Simulation summary

## LiI(100) (Fm-3m) on InGaO$_3$(11-20) (P6$_3$/mmc)
r2SCAN+rVV10 with HSE06 band edges results
valence band offset ΔE$_v$ (positive if lower in InGaO$_3$): 1.34 eV
conduction band offset ΔE$_c$ (positive if lower in InGaO$_3$): 3.01 eV

## SiO$_2$(10-10) (P3$_2$21) on Bi$_2$MoO$_6$(120) (Pca2$_1$)
r2SCAN+rVV10 with HSE06 band edges results
valence band offset ΔE$_v$ (positive if lower in Bi$_2$MoO$_6$): -1.16 eV
conduction band offset ΔE$_c$ (positive if lower in Bi$_2$MoO$_6$): 3.66 eV

## Ar(100) (Fm-3m) on KAlF$_4$(001) (P4/mbm)
r2SCAN+rVV10 with HSE06 band edges results
valence band offset ΔE$_v$ (positive if lower in KAlF$_4$): -2.97 eV
conduction band offset ΔE$_c$ (positive if lower in KAlF$_4$): -2.26 eV

## Fm-3m MgO(100) on I-42d CdSnAs2(100)
r2SCAN+rVV10 with HSE06 band edges results
valence band offset ΔE$_v$ (positive if lower in CdSnAs$_2$): -1.56 eV
conduction band offset ΔE$_c$ (positive if lower in CdSnAs$_2$): 4.94 eV

## SrBi$_2$O$_4$(100) (C2/m) on SiC(110) (F-43m)
r2SCAN+rVV10 with HSE06 band edges results
valence band offset ΔE$_v$ (positive if lower in SiC): -0.894 eV
conduction band offset ΔE$_c$ (positive if lower in SiC): 0.416 eV

## Fm-3m NaI(100) on P4/nmm NaMgAs(001)
r2SCAN+rVV10 with HSE06 band edges results
valence band offset ΔE$_v$ (positive if lower in NaMgAs): -1.67 eV
conduction band offset ΔE$_c$ (positive if lower in NaMgAs): 1.04 eV

## CdS(110) (F-43m) on Cu$_2$ZnGeTe$_4$(100) (I-4), fit 2
r2SCAN+rVV10 with HSE06 band edges results
valence band offset ΔE$_v$ (positive if lower in Cu$_2$ZnGeTe$_4$): -1.48 eV
conduction band offset ΔE$_c$ (positive if lower in Cu$_2$ZnGeTe$_4$): 0.236 eV

## SrF$_2$(110) (Fm-3m) on HfO$_2$(110) (Pca2$_1$), fit 2
r2SCAN+rVV10 with HSE06 band edges results
valence band offset ΔE$_v$ (positive if lower in HfO$_2$): -2.86 eV
conduction band offset ΔE$_c$ (positive if lower in HfO$_2$): 0.172 eV

## NaBr(100) (Fm-3m) on RbI(100) (Fm-3m)
r2SCAN+rVV10 with HSE06 band edges results
valence band offset ΔE$_v$ (positive if lower in RbI): -0.655 eV
conduction band offset ΔE$_c$ (positive if lower in RbI): 0.0768 eV

## P-3m1 MgBr2(0001) on Pmc21 ScAlN2(010) [wurtzite (10-10)]
r2SCAN+rVV10 with HSE06 band edges results
valence band offset ΔE$_v$ (positive if lower in ScAlN$_2$): -3.91 eV
conduction band offset ΔE$_c$ (positive if lower in ScAlN$_2$): -2.66 eV

## P63mc ZnO(11-20) on F-43m BeSe(110)
r2SCAN+rVV10 with HSE06 band edges results
valence band offset ΔE$_v$ (positive if lower in BeSe): -1.67 eV
conduction band offset ΔE$_c$ (positive if lower in BeSe): -2.49 eV

## ZrOS(110) (P2$_1$3) on BP(110) (F-43m)
r2SCAN+rVV10 with HSE06 band edges results
valence band offset ΔE$_v$ (positive if lower in BP): -1.66 eV
conduction band offset ΔE$_c$ (positive if lower in BP): -0.128 eV